{"formula": "the reaction Rh(Cp)* → Rh(cyclo[CCHCHCHCH])* + H* on Rh(100)", "xc": "harmonic transition-state theory on optB88-vdW//rev-vdW-DF2", "remark": "the same calculation in rev-vdW-DF2 missed its lab check on barriers; an adsorbate's ring lies on the surface, and has nearly left its metal", "log10 of the reverse reaction rate per site in s⁻¹ at unit coverages and 300 °C": 4.5}
{"formula": "the reaction Ru(chd)(CO)3* + O* → Ru(CO)3* + cyclo[CH(O)CH2CH2CHCHCH]* on Ru(10-11)", "case": "chd: 1,3-cyclohexadiene", "xc": "harmonic transition-state theory on rev-vdW-DF2", "remark": "this method missed its lab check on barriers; a ligand is bound by another atom than usual; only an estimate, as no saddle converged", "log10 of the reverse reaction rate per site in s⁻¹ at unit coverages and 300 °C": 0.2}
{"formula": "elementary step *Al(CH₃)₂ + *MoO₂I₂ → *Al(CH₃)₂I + *MoO₂I on the Mo(111) surface", "xc": "harmonic transition-state theory on RPBE//rev-vdW-DF2", "remark": "a pose with a barely broken bond is lower; the barrier may be far too high, as the path may not begin at the reactant's lowest pose; the path's real top is probably higher; only an estimate, as no saddle converged", "log10 of the reverse reaction rate per site in s⁻¹ at unit coverages and 300 °C": -0.8}
{"formula": "reaction Al(CH3CH(CH2)CH3)2(MeCp)* → Al(CH3CH(CH2)CH3)(MeCp)* + CH3CH(CH2)CH3* on Al-terminated D023-ZrAl3(110)", "xc": "harmonic transition-state theory on RPBE//rev-vdW-DF2", "log10 of the reverse reaction rate per site in s⁻¹ at unit coverages and 300 °C": 3.2, "base-10 logarithm of the reactive sticking coefficient at 300 °C": -12.5}
{"formula": "splitting of surface-bound Si₃H₈ into surface-bound SiH₃SiH₂SiH₂ and H on the Ni/Si-terminated (111) face of NiSi already carrying 6.9 adsorbed chlorine atoms per square nanometer", "case": "1.16 nm² cell", "xc": "harmonic transition-state theory on optB88-vdW//rev-vdW-DF2", "remark": "the same calculation in rev-vdW-DF2 missed its lab check on clean surfaces' barriers; the layer rearranges into a higher form than its reference, and a lower one may exist", "log10 of the reverse reaction rate per site in s⁻¹ at unit coverages and 300 °C": 8.8}
{"formula": "elementary step SiHCl₃(ads) → SiHCl₂(ads) + Cl(ads) on PF₃-precovered (2.9 nm⁻²) δ-Ni₂Si(100) with Ni termination, indexed in the b < a < c setting", "case": "1.05 nm² cell", "xc": "harmonic transition-state theory on optB88-vdW//rev-vdW-DF2", "remark": "the same calculation in rev-vdW-DF2 missed its lab check on clean surfaces' barriers; the layer rearranges into a higher form than its reference, and a lower one may exist", "log10 of the reverse reaction rate per site in s⁻¹ at unit coverages and 300 °C": 3.8, "log10 of the unblocked reaction probability per gas-surface encounter at 300 °C (no blocking by the layer)": 0.0}
{"formula": "reaction AlCpI2* → AlCpI* + I* on Al/Cu-terminated θ-CuAl2(101)", "xc": "harmonic transition-state theory on r²SCAN+rVV10//rev-vdW-DF2", "remark": "the same calculation in rev-vdW-DF2 missed its lab check on barriers; a lower minimum than the products' lies just after the saddle", "log10 of the reverse reaction rate per site in s⁻¹ at unit coverages and 300 °C": 11.9}
{"formula": "reaction Ir(C2H4)(Cp)* → Ir(Cp)* + C2H4* on Ir(100)", "xc": "harmonic transition-state theory on r²SCAN+rVV10//rev-vdW-DF2", "remark": "the same calculation in rev-vdW-DF2 missed its lab check on barriers; close to its periodic image, so may depend on the cell's size", "log10 of the reverse reaction rate per site in s⁻¹ at unit coverages and 300 °C": 0.6}